DFT results

| crystal | symmetry | system | method | remark | result |
|---|---|---|---|---|---|
| bare GaAs(110) | - | O atom (bonded to C and Si, and to Ga of the surface; one of 2 alike) of intact adsorbed Si(OEt)4, coverage 0.74 per nm² | r²SCAN ΔSCF on r²SCAN+rVV10 geometries | not checked against measurements | O 1s BE shift from O bonded to C and Si in TEOS vapor 0.50 eV; initial-state part of the O 1s shift (relative to O bonded to C and Si in gaseous Si(OEt)4) 2.46 eV; final-state (screening) part of the O 1s shift (relative to O bonded to C and Si in gaseous Si(OEt)4) -1.96 eV |
| reaction Ni(iPr-dad)2* → Ni(iPr-dad)* + iPr-dad* on Al/Ni-terminated NiAl(110) precovered with 4.9 C2H5 per nm² | - | 1.64 nm² cell, iPr-dad: 1,4-diisopropyl-1,4-diazabutadiene | rev-vdW-DF2 | a lower path may have been missed | nickel-nitrogen distance in the activated complex (bond being broken) 3.09 Å; rigid-slab imaginary frequency at the first-order saddle point, given as a positive number 40 cm⁻¹; net Bader charge of the adsorbate at the transition state 0.36 e; ΔE_ZPE‡ for the forward reaction -0.06 eV |
| hydroxylated monoclinic HfO2(001), with 7.6 bridging OH per nm², then modified (OH replaced by Cl: 0.9 per nm²) | - | recoil ejection of HfCl from the surface, HfCl with its shared ligands kicked outward normal to the surface, its Hf bonded to 5 surface O atoms and its Cl atoms making 1 bonds to surface Hf, Hf 1.80 Å under the uppermost atom, 1.06 nm², 0 K | PBEsol on r²SCAN geometries | not checked against measurements | E_removal (neutral HfCl to infinite separation, unrelaxed) 20.14 eV |
| amorphous In-Ga mixed oxide with a molar In-to-Ga ratio of 3:1 | - | O atom (bonded to 3 In and 1 Ga at 2.02 to 2.37 Å), defect-free quenched configuration #6 | r²SCAN | such values missed their lab check; a learned potential made the glass | ¹⁷O quadrupolar coupling constant C_Q 2.46 MHz; quadrupolar asymmetry parameter η_Q 0.44 |
| monolayer of MoS2, then modified (S replaced by 2 O: 5.7 per nm²) | - | recoil ejection of SO2 from the surface, SO2 given 1.678 eV along the outward surface normal as one unit, bound by 2 S-O bonds, S 0.71 Å beneath the top atom, 1.40 nm² cell, T = 0 K, one MD run, leaving fragment counted as the kicked atoms and any ligands that stayed on them, without those that detached | r²SCAN molecular dynamics | may be off, as the trajectory didn't conserve energy well | peak binding force on the escaping fragment 4.37 eV/Å; Δz of the departing fragment at the maximum restoring force 0.28 Å |
| 4H-silicon carbide | - | complex of Si-site Mg and Si-site As (Mg_Si–As_Si), 4H polytype, charge +1, spin 1, on the hexagonal site of Si and the quasi-cubic site of Si, about Cs symmetry, nucleus: Si with 4 C at 1.86 to 1.90 Å, 1.86 Å from the atom with the most spin | PBEsol on HSE06 geometries | - | spin density integrated over the atom's Voronoi cell 0.008 electrons |
| amorphous In-Ga-Zn oxide (In:Ga:Zn = 2:1:3) | - | In atom (with a share of the trapped electrons; neighbours O at 2.09, 2.13, 2.30 and 2.39 Å; nearest metal Zn at 2.49 Å; 4.04 Å from the defect) at interstitial H (charge -1; as a hydroxyl; nearest metals In at 2.3 Å, In at 2.5 Å, Zn at 2.5 Å, Zn at 2.6 Å and Zn at 2.7 Å) | r²SCAN ΔSCF | not checked against measurements; a learned potential made the glass; metals trap two of the electrons, and in HSE06 such forms are almost never as stable as charge +1; without the cell's charged background, about 0.2 eV higher per unit of positive charge | ΔE_B(In 3d) with respect to the pristine-film In average -0.62 eV |
| amorphous In-Zn mixed oxide with a molar In-to-Zn ratio of 5:1 | - | O atom (neighbours Zn at 1.93 Å (which has 4 O), Zn at 1.99 Å (4 O), In at 2.07 Å (6 O)), defect-free, melt-quenched sample 2, broadened by 1 eV, energy scale aligned to the experimental peak of ZnO | r²SCAN with half a core hole | not checked against measurements; a learned potential made the glass | O K-edge σ_abs at peak 1 of 5 0.94 Mb; X-ray absorption cross-section σ at the 2nd of 5 O K-edge peaks 1.11 Mb; photoabsorption cross-section σ at the 3rd of 5 O K-edge peaks 0.65 Mb; cross section at the 4th of 5 maxima in the O K-edge XANES 0.50 Mb; cross section at the 5th of 5 maxima in the O K-edge XANES 0.45 Mb |
| alpha-quartz silica | No. 154 | complex of Cu at an interstitial site and Si-site Ga (Cu_i–Ga_Si), energetically preferred configuration in each charge state | DD-r²SCAN | not checked against measurements | defect relaxation volume for q = 0 21.8 Å3; slope of the defect formation energy versus biaxial strain in the (001) plane (tensile positive) for charge state 0 -110 meV/%; rate of change of the formation energy with uniaxial-stress tensile strain along [100], q = 0, lowest value over orientations -58 meV/%; maximum ∂E_form/∂ε over orientations, uniaxial tension along [100] with lateral relaxation, charge state 0 -27 meV/% |
| 0.25 ML O(fcc)/Ir(111)-(2×2) | - | C atom (bonded to 3 H and C) of intact adsorbed (1,3-cyclohexadiene)(methylcyclopentadienyl)iridium, coverage 0.98 × 10¹⁴ cm⁻² | r²SCAN ΔSCF on r²SCAN+rVV10 geometries | not checked against measurements; partly dissociated, with a bond stretched by over 18%; a bond of the surface opens | core-level C 1s binding-energy shift (relative to C bonded to 3 H and C in gaseous Ir(MeCp)(chd), after adding the adsorbate-free surface's work function) -0.63 eV; initial-state part of the C 1s shift (relative to C bonded to 3 H and C in gaseous Ir(MeCp)(chd), after adding the adsorbate-free surface's work function) 1.15 eV; final-state (screening) part of the C 1s shift (relative to C bonded to 3 H and C in gaseous Ir(MeCp)(chd), after adding the adsorbate-free surface's work function) -1.78 eV |
| β-Si3N4(0001) with NH2 at 6.0 × 10¹⁴ cm⁻² and NH at 6.0 × 10¹⁴ cm⁻² | - | reaction N-Ta(NMe2)4* + NH3 + NH3 → N-Ta(NH2)(NMe2)3* + HNMe2 + NH3 (co-reactant's ligand exchange; following N-H* + Ta(NMe2)5 → N-Ta(NMe2)4* + HNMe2; the grafted Ta is bonded to one NH of the surface), lateral cell size 1.50 nm² | rev-vdW-DF2//r²SCAN+rVV10 | r2SCAN+rVV10 missed its lab check on barriers | activation energy from the adsorbed state 0.97 eV; energy of the transition state with respect to the infinitely separated reactants 0.54 eV; back-reaction barrier, largest climb from a minimum to a saddle point 1.20 eV; overall kinetic barrier (largest E_later − E_earlier over all pairs of states, counting desorption) 0.97 eV |
| fourth transition state in the aqueous cleavage of the Si-O bond of SiF3-OSn(OH)3 (a cluster model of a silicate of Sn) by F⁻ | - | 3 further explicit waters, etchant at 1 mol/L, associative path; at this point: H transfer | ωB97M-V/SMD//B3LYP-D4 | - | Si-O WBO (bond to leaving group) 0.47; IAO net charge q(Si) of the central atom 1.98 e; IAO partial charge of the leaving oxygen atom -0.84 e |
| Ta substitution for Si at the (114)[1-10] symmetric tilt GB in C11b-type WSi2 | - | 0.82 nm² per solute atom | RPBE | not checked against measurements | lowest segregation energy, referenced to a substitutional site in bulk WSi2 (negative values favour segregation) -1.96 eV |
| F-43m BAs with [Cd_B] = 2.3×10²¹ cm⁻³ (6.25% of B sites) | - | periodic neutral impurities, r2SCAN lattice of the undoped host, spin-orbit coupling neglected | r²SCAN | not checked against measurements | change in VBM energy due to doping, with the host atom cores as reference 0.549 eV; valence-band-edge spectral weight after doping 68 %; fraction of the valence band edge state on cadmium 10 %; dopant-induced CB edge shift (host-core reference) 0.159 eV; conduction-band-edge spectral weight after doping 90 %; Cd character of the CBM 4.3 % |
| formation of Al(N(CH3)2)* and Cl* from Al(N(CH3)2)Cl* on the RuAl(110) surface terminated by aluminum and ruthenium | - | - | harmonic transition-state theory on optB88-vdW//rev-vdW-DF2 | the same calculation in rev-vdW-DF2 missed its lab check on barriers | log10(k_f/s⁻¹) at 200 °C 9.0; log10(k_f/s⁻¹) at 300 °C 9.5; log10(k_f/s⁻¹) at 400 °C 9.9; log10 of the reverse rate coefficient in s⁻¹ per surface site at 300 °C, for unit coverages of the reacting species 11.3 |
| second transition state in the aqueous cleavage of the Si-O bond of Si(CF3)(OH)2-OSiH3 (a cluster model of a low-k film or a silane's monolayer) by HF with H3O⁺ | - | 3 further explicit waters, etchant at 1 mol/L, its parts already together, associative path; at this point: H transfer | ωB97M-V/SMD//B3LYP-D4 | - | Si-O WBO (bond to leaving group) 0.45; IAO net charge q(Si) of the central atom 1.79 e; IAO partial charge of the leaving oxygen atom -0.91 e |